Crystal  System  Functional  Remark  Result
CH3CH2CH2CH3 on the Al/Ir-terminated (110) surface of IrAl  -  rev-vdW-DF2  -  C-C bond length within the adsorbate 1.52 Å
Al(Me-amd)Cl adsorbed on Al-terminated θ-CuAl2(001)  Me-amd: N,N'-dimethylacetamidinate  rev-vdW-DF2  -  C-C bond length within the adsorbate 1.52 Å; Al-Cl bond length within the adsorbate 2.15 Å
CH3CH2CH3 on the Hf/N-terminated (100) surface of HfN  -  rev-vdW-DF2  the program warned about an electronic state  C-C bond length within the adsorbate 1.53 Å
Sc(C2H5)I2 on the Al/Sc-terminated (111) surface of Al3Sc  -  rev-vdW-DF2  -  C-C bond length within the adsorbate 1.53 Å; longest Sc-I bond length within the adsorbate 2.94 Å
adsorbed cyclo-CH2CH2CH2CH2CH2CH2 on the Si-terminated (210) surface of TiSi (indexed with b < c < a)  -  rev-vdW-DF2  -  C-C bond length within the adsorbate 1.53 Å
CH3CH2CH2CH3* on Si-terminated t-WSi2(112)  -  rev-vdW-DF2  -  C-C bond length within the adsorbate 1.53 Å
Ni(CH3N(CH2)CH2CH2N(CH3)CH3)Cl2 on the Ni/Si-terminated NiSi(111) surface  -  rev-vdW-DF2  some starts fell apart, so it may be short-lived  C-C bond length within the adsorbate 1.53 Å; Ni-N bond length within the adsorbate 2.14 Å; longest Ni-Cl bond length within the adsorbate 2.53 Å
Mo(C2H5)Cl3/Mo(110)  -  rev-vdW-DF2  a bond is so stretched that an adsorbate may be little more than its pieces  C-C bond length within the adsorbate 1.53 Å; longest Mo-Cl bond length within the adsorbate 2.43 Å